Computed values

[transition-state theory on RPBE//r2SCAN+rVV10] low-cristobalite SiO2(101) carrying 4.9 single (Q³) SiOH groups per 100 Å², reaction O-B(NMe2)2* + H2O → O-B(NMe2)(OH)* + HNMe2 (co-reactant's ligand exchange; following O-H* + B(NMe2)3 → O-B(NMe2)2* + HNMe2; the grafted B is bonded to one O of the surface), 1.63 nm² cell (remark: r2SCAN+rVV10 missed its lab check on barriers; a lower path may exist): log10(r/s⁻¹) per free site from the gas at 1 Torr and 100 °C = -4.7, log10(r/s⁻¹) per free site from the gas at 1 Torr and 200 °C = -3.4, log10(r/s⁻¹) per free site from the gas at 1 Torr and 300 °C = -2.5, log10(r/s⁻¹) per free site from the gas at 1 Torr and 400 °C = -1.9, log_10 k(100 °C) for barrier crossing by the adsorbed reactant (k in s⁻¹) = 0.7, log_10 k(200 °C) for barrier crossing by the adsorbed reactant (k in s⁻¹) = 3.1